Computed values

| Formula | Method | Remark | Result |
|---|---|---|---|
| ZnGeAs2(100) on a CdSnP2(100) substrate, fit 2 | HSE06 | not checked against measurements | valence band offset E_v(film) − E_v(substrate) 0.40 eV; conduction band offset E_c(film) − E_c(substrate) 0.24 eV |
| SrBi2O4(100) on a GeSe(001) substrate | r²SCAN+rVV10 with HSE06 band edges | - | valence band offset E_v(film) − E_v(substrate) -0.83 eV; conduction band offset E_c(film) − E_c(substrate) 1.37 eV |
| Ba2ZrS4(001) on a Zr3GeO8(001) substrate | r²SCAN+rVV10 with HSE06 band edges | - | valence band offset E_v(film) − E_v(substrate) 2.22 eV; conduction band offset E_c(film) − E_c(substrate) -2.14 eV |
| ZnGeP2(110) on a Sr2GeSe4(100) substrate | r²SCAN+rVV10 with HSE06 band edges | - | valence band offset E_v(film) − E_v(substrate) 1.07 eV; conduction band offset E_c(film) − E_c(substrate) 0.31 eV |
| LaScO3(100) on an AlInP2(112) [zincblende (110)] substrate | r²SCAN+rVV10 with HSE06 band edges | - | valence band offset E_v(film) − E_v(substrate) -2.53 eV; conduction band offset E_c(film) − E_c(substrate) 1.12 eV |
| GaSe(0001) [P63/mmc] on a SiO2(101) [P41212] substrate | r²SCAN+rVV10 with HSE06 band edges | - | valence band offset E_v(film) − E_v(substrate) 3.48 eV; conduction band offset E_c(film) − E_c(substrate) -2.29 eV |
| I41/a CaZnF4(001) on I-42m Zr3GeO8(001) | r²SCAN+rVV10 with HSE06 band edges | - | valence band offset E_v(film) − E_v(substrate) -1.69 eV; conduction band offset E_c(film) − E_c(substrate) 0.42 eV |
| ZnSiAs2(110) on a Si3Ge(112) [diamond structure (110)] substrate | HSE06 | not checked against measurements | valence band offset E_v(film) − E_v(substrate) -0.34 eV; conduction band offset E_c(film) − E_c(substrate) 0.51 eV |
| R-3m NaHF2(01-12) on P4mm BaTiO3(110) | r²SCAN+rVV10 with HSE06 band edges | - | valence band offset E_v(film) − E_v(substrate) -4.42 eV; conduction band offset E_c(film) − E_c(substrate) 1.71 eV |
| I-42m Cu2HgSiTe4(110) on P63/mmc WSe2(0001) | r²SCAN+rVV10 with HSE06 band edges | - | valence band offset E_v(film) − E_v(substrate) 0.49 eV; conduction band offset E_c(film) − E_c(substrate) -0.23 eV |
| InGaP2(112) [zincblende (110)] on a Bi2GeO5(110) substrate | r²SCAN+rVV10 with HSE06 band edges | - | valence band offset E_v(film) − E_v(substrate) 2.19 eV |
| CrN(100) on a Mg3NF3(100) substrate | r²SCAN+rVV10 with HSE06 band edges | - | valence band offset E_v(film) − E_v(substrate) 2.12 eV; conduction band offset E_c(film) − E_c(substrate) -1.74 eV |
| AgAlS2(101) on an AgGaS2(101) substrate | r²SCAN+rVV10 with dielectric-dependent hybrid r²SCAN band edges | not checked against measurements | valence band offset E_v(film) − E_v(substrate) -0.41 eV; conduction band offset E_c(film) − E_c(substrate) 0.75 eV |
| CuGaSe2(110) on a CuCl(110) substrate | r²SCAN+rVV10 with dielectric-dependent hybrid r²SCAN band edges | this method missed its lab check | valence band offset E_v(film) − E_v(substrate) 0.93 eV; conduction band offset E_c(film) − E_c(substrate) -0.79 eV |
| YCuS2(100) on a BaAgSb(10-12) substrate | r²SCAN+rVV10 with HSE06 band edges | - | valence band offset E_v(film) − E_v(substrate) -2.16 eV; conduction band offset E_c(film) − E_c(substrate) 0.14 eV |
| MgSe(100) on a CaZnF4(001) substrate | r²SCAN+rVV10 with HSE06 band edges | - | valence band offset E_v(film) − E_v(substrate) 4.41 eV; conduction band offset E_c(film) − E_c(substrate) -0.88 eV |